DFT results

With r²SCAN shifted to the HSE06 gap, we obtain for monoclinic Cs₃SbCl₂F₆ (space group No. 12) an onset of direct absorption at 1 per μm of 4.50 eV, a theoretical onset above band gap of 0.16 eV, an onset of direct absorption at 10 per μm of 7.50 eV, a direct absorption at 589 nm of 0.00 per μm and an efficiency of an ideal solar cell 0.5 μm thick by direct absorption of 0.0 %.
With r²SCAN shifted to the HSE06 gap, we obtain for monoclinic Y₂AmF₈ (space group No. 12) an onset of direct absorption at 1 per μm of 3.37 eV, a theoretical onset above band gap of 0.54 eV, an onset of direct absorption at 10 per μm of 4.54 eV, a direct absorption at 589 nm of 0.00 per μm and an efficiency of an ideal solar cell 0.5 μm thick by direct absorption of 2.1 %.
Calculations on tetragonal K₂NiCl₄ (space group No. 139) with r²SCAN+U+rVV10 shifted to the HSE06 gap yield an onset of direct absorption at 1 per μm of 4.28 eV, a theoretical onset above band gap of 0.23 eV, an onset of direct absorption at 10 per μm of 4.41 eV, a direct absorption at 589 nm of 0.00 per μm and an efficiency of an ideal solar cell 0.5 μm thick by direct absorption of 0.0 %.
With r²SCAN+U shifted to the HSE06 gap, we obtain for monoclinic BeMnPaO₅ (space group No. 15) an onset of direct absorption at 1 per μm of 4.00 eV, a theoretical onset above band gap of 0.17 eV, an onset of direct absorption at 10 per μm of 4.67 eV, a direct absorption at 589 nm of 0.00 per μm and an efficiency of an ideal solar cell 0.5 μm thick by direct absorption of 0.0 %.
Calculations on C12H19Cl3N2O (space group P1) with r²SCAN+rVV10 shifted to the HSE06 gap yield an onset of direct absorption at 1 per μm of 4.64 eV, a theoretical onset above band gap of 0.01 eV, an onset of direct absorption at 10 per μm of 4.70 eV, a direct absorption at 589 nm of 0.00 per μm and an efficiency of an ideal solar cell 0.5 μm thick by direct absorption of 0.0 %.
With r²SCAN shifted to the HSE06 gap, we obtain for SeO2 (space group P41212) an onset of direct absorption at 1 per μm of 4.00 eV, a theoretical onset above band gap of 0.28 eV, an onset of direct absorption at 10 per μm of 4.29 eV, a direct absorption at 589 nm of 0.00 per μm and an efficiency of an ideal solar cell 0.5 μm thick by direct absorption of 0.1 %.
With r²SCAN shifted to the HSE06 gap, we obtain for bøgvadite (Na₂Ba₂SrAl₄F₂₀) an onset of direct absorption at 1 per μm of 9.84 eV, a theoretical onset above band gap of 0.19 eV, an onset of direct absorption at 10 per μm of 10.69 eV, a direct absorption at 589 nm of 0.00 per μm and an efficiency of an ideal solar cell 0.5 μm thick by direct absorption of 0.0 %.
Calculations on trigonal PbZn₂F₆ (space group No. 162) with r²SCAN shifted to the HSE06 gap + spin-orbit coupling yield an onset of direct absorption at 1 per μm of 5.70 eV, a theoretical onset above band gap of 0.34 eV, an onset of direct absorption at 10 per μm of 5.81 eV, a direct absorption at 589 nm of 0.00 per μm and an efficiency of an ideal solar cell 0.5 μm thick by direct absorption of 0.0 %.
With r²SCAN+U shifted to the HSE06 gap, we obtain for trigonal RbFeMo₂O₈ (rubidium iron molybdate) (space group No. 147) an onset of direct absorption at 1 per μm of 4.07 eV, a theoretical onset above band gap of 0.12 eV, an onset of direct absorption at 10 per μm of 4.36 eV, a direct absorption at 589 nm of 0.00 per μm and an efficiency of an ideal solar cell 0.5 μm thick by direct absorption of 0.0 %.
Calculations on rhombohedral Ba₃AgSbO₆ (space group No. 167) with r²SCAN shifted to the HSE06 gap yield an onset of direct absorption at 1 per μm of 4.53 eV, a theoretical onset above band gap of 0.97 eV, an onset of direct absorption at 10 per μm of 5.09 eV, a direct absorption at 589 nm of 0.00 per μm and an efficiency of an ideal solar cell 0.5 μm thick by direct absorption of 0.0 %.
With r²SCAN shifted to the HSE06 gap, we obtain for Cs2BO2(OH) (space group Pnma) an onset of direct absorption at 1 per μm of 5.57 eV, a theoretical onset above band gap of 0.84 eV, an onset of direct absorption at 10 per μm of 6.58 eV, a direct absorption at 589 nm of 0.00 per μm and an efficiency of an ideal solar cell 0.5 μm thick by direct absorption of 0.0 %.
Calculations on ErHP4O12 (space group P21/c) with r²SCAN shifted to the HSE06 gap (remark: 4f levels left out) yield an onset of direct absorption at 1 per μm of 8.40 eV, a theoretical onset above band gap of 0.68 eV, an onset of direct absorption at 10 per μm of 9.14 eV, a direct absorption at 589 nm of 0.00 per μm and an efficiency of an ideal solar cell 0.5 μm thick by direct absorption of 0.0 %.
Calculations on C4H4Br2O2 (space group Pbca) with r²SCAN+rVV10 shifted to the HSE06 gap yield an onset of direct absorption at 1 per μm of 3.37 eV, a theoretical onset above band gap of 0.10 eV, an onset of direct absorption at 10 per μm of 6.27 eV, a direct absorption at 589 nm of 0.00 per μm and an efficiency of an ideal solar cell 0.5 μm thick by direct absorption of 1.4 %.
Calculations on Ca3NCl3 (space group P21/m) with r²SCAN shifted to the HSE06 gap yield an onset of direct absorption at 1 per μm of 3.80 eV, a theoretical onset above band gap of 0.04 eV, an onset of direct absorption at 10 per μm of 4.11 eV, a direct absorption at 589 nm of 0.00 per μm and an efficiency of an ideal solar cell 0.5 μm thick by direct absorption of 0.3 %.
With r²SCAN shifted to the HSE06 gap, we obtain for trigonal La₃PdGa₅O₁₄ (space group No. 150) an onset of direct absorption at 1 per μm of 3.79 eV, a theoretical onset above band gap of 0.18 eV, an onset of direct absorption at 10 per μm of 4.54 eV, a direct absorption at 589 nm of 0.00 per μm and an efficiency of an ideal solar cell 0.5 μm thick by direct absorption of 0.3 %.
With r²SCAN shifted to the HSE06 gap, we obtain for monoclinic La₂P₃N₇ (space group No. 15) an onset of direct absorption at 1 per μm of 4.26 eV, a theoretical onset above band gap of 0.29 eV, an onset of direct absorption at 10 per μm of 4.79 eV, a direct absorption at 589 nm of 0.00 per μm and an efficiency of an ideal solar cell 0.5 μm thick by direct absorption of 0.0 %.
Calculations on monoclinic KPb₂LaBr₈ (space group No. 10) with r²SCAN+rVV10 shifted to the HSE06 gap yield an onset of direct absorption at 1 per μm of 4.23 eV, a theoretical onset above band gap of 0.34 eV, an onset of direct absorption at 10 per μm of 4.41 eV, a direct absorption at 589 nm of 0.00 per μm and an efficiency of an ideal solar cell 0.5 μm thick by direct absorption of 0.0 %.
With r²SCAN+rVV10 shifted to the HSE06 gap, we obtain for monoclinic Cs₃Pr₂TmS₆ (space group No. 12) (remark: 4f levels left out) an onset of direct absorption at 1 per μm of 3.43 eV, a theoretical onset above band gap of 0.44 eV, an onset of direct absorption at 10 per μm of 3.59 eV, a direct absorption at 589 nm of 0.00 per μm and an efficiency of an ideal solar cell 0.5 μm thick by direct absorption of 1.5 %.
Calculations on Na3CoSc3O8 (space group R-3m) with r²SCAN+U shifted to the HSE06 gap yield an onset of direct absorption at 1 per μm of 3.34 eV, a theoretical onset above band gap of 0.31 eV, an onset of direct absorption at 10 per μm of 3.57 eV, a direct absorption at 589 nm of 0.00 per μm and an efficiency of an ideal solar cell 0.5 μm thick by direct absorption of 2.0 %.
Calculations on NaU3O8 (space group P-62m) with r²SCAN+U shifted to the HSE06 gap yield an onset of direct absorption at 1 per μm of 3.65 eV, a theoretical onset above band gap of 0.41 eV, an onset of direct absorption at 10 per μm of 4.41 eV, a direct absorption at 589 nm of 0.00 per μm and an efficiency of an ideal solar cell 0.5 μm thick by direct absorption of 0.7 %.
With r²SCAN+rVV10 shifted to the HSE06 gap, we obtain for triclinic C₆H₈Na₂O₁₁S₂ (space group No. 2) an onset of direct absorption at 1 per μm of 4.46 eV, a theoretical onset above band gap of 0.15 eV, an onset of direct absorption at 10 per μm of 4.49 eV, a direct absorption at 589 nm of 0.00 per μm and an efficiency of an ideal solar cell 0.5 μm thick by direct absorption of 0.0 %.
Calculations on monoclinic MgCd₂I₆ (space group No. 12) with r²SCAN+rVV10 shifted to the HSE06 gap yield an onset of direct absorption at 1 per μm of 3.69 eV, a theoretical onset above band gap of 0.55 eV, an onset of direct absorption at 10 per μm of 4.37 eV, a direct absorption at 589 nm of 0.00 per μm and an efficiency of an ideal solar cell 0.5 μm thick by direct absorption of 0.6 %.
Calculations on trigonal Li₂Hf(BO₃)₂ (space group No. 147) with r²SCAN+rVV10 shifted to the HSE06 gap yield an onset of direct absorption at 1 per μm of 7.07 eV, a theoretical onset above band gap of 0.08 eV, an onset of direct absorption at 10 per μm of 7.66 eV, a direct absorption at 589 nm of 0.00 per μm and an efficiency of an ideal solar cell 0.5 μm thick by direct absorption of 0.0 %.
Calculations on NaAlMo2O8 (space group P-3m1) with r²SCAN shifted to the HSE06 gap yield an onset of direct absorption at 1 per μm of 5.51 eV, a theoretical onset above band gap of 0.17 eV, an onset of direct absorption at 10 per μm of 5.65 eV, a direct absorption at 589 nm of 0.00 per μm and an efficiency of an ideal solar cell 0.5 μm thick by direct absorption of 0.0 %.
With r²SCAN+rVV10 shifted to the HSE06 gap, we obtain for triclinic RbBi₂Br₇ (space group No. 2) an onset of direct absorption at 1 per μm of 3.77 eV, a theoretical onset above band gap of 0.07 eV, an onset of direct absorption at 10 per μm of 3.84 eV, a direct absorption at 589 nm of 0.00 per μm and an efficiency of an ideal solar cell 0.5 μm thick by direct absorption of 0.4 %.
Calculations on CdReO4I (space group C2/m) with r²SCAN shifted to the HSE06 gap yield an onset of direct absorption at 1 per μm of 3.23 eV, a theoretical onset above band gap of 0.24 eV, an onset of direct absorption at 10 per μm of 4.39 eV, a direct absorption at 589 nm of 0.00 per μm and an efficiency of an ideal solar cell 0.5 μm thick by direct absorption of 2.9 %.
With r²SCAN+U shifted to the HSE06 gap, we obtain for BaMgCo2F8 (space group P-1) an onset of direct absorption at 1 per μm of 4.97 eV, a theoretical onset above band gap of 0.11 eV, an onset of direct absorption at 10 per μm of 7.71 eV, a direct absorption at 589 nm of 0.00 per μm and an efficiency of an ideal solar cell 0.5 μm thick by direct absorption of 0.0 %.
With r²SCAN shifted to the HSE06 gap, we obtain for devitrite (Na₂Ca₃Si₆O₁₆) an onset of direct absorption at 1 per μm of 6.82 eV, a theoretical onset above band gap of 0.74 eV, an onset of direct absorption at 10 per μm of 8.07 eV, a direct absorption at 589 nm of 0.00 per μm and an efficiency of an ideal solar cell 0.5 μm thick by direct absorption of 0.0 %.
With r²SCAN+U shifted to the HSE06 gap, we obtain for TlNiF6 (space group P-1) an onset of direct absorption at 1 per μm of 3.09 eV, a theoretical onset above band gap of 0.31 eV, an onset of direct absorption at 10 per μm of 3.16 eV, a direct absorption at 589 nm of 0.00 per μm and an efficiency of an ideal solar cell 0.5 μm thick by direct absorption of 2.5 %.
With r²SCAN shifted to the HSE06 gap, we obtain for hexagonal BaAl(BO₃)F₂ (BABF) (space group No. 176) an onset of direct absorption at 1 per μm of 8.77 eV, a theoretical onset above band gap of 0.47 eV, an onset of direct absorption at 10 per μm of 9.00 eV, a direct absorption at 589 nm of 0.00 per μm and an efficiency of an ideal solar cell 0.5 μm thick by direct absorption of 0.0 %.
With r²SCAN+rVV10 shifted to the HSE06 gap, we obtain for monoclinic CsHgIBr₂ (space group No. 11) an onset of direct absorption at 1 per μm of 3.21 eV, a theoretical onset above band gap of 0.03 eV, an onset of direct absorption at 10 per μm of 3.64 eV, a direct absorption at 589 nm of 0.00 per μm and an efficiency of an ideal solar cell 0.5 μm thick by direct absorption of 2.7 %.
With r²SCAN shifted to the HSE06 gap, we obtain for LuAgO2 (space group P63/mmc) an onset of direct absorption at 1 per μm of 4.57 eV, a theoretical onset above band gap of 1.03 eV, an onset of direct absorption at 10 per μm of 4.86 eV, a direct absorption at 589 nm of 0.00 per μm and an efficiency of an ideal solar cell 0.5 μm thick by direct absorption of 0.0 %.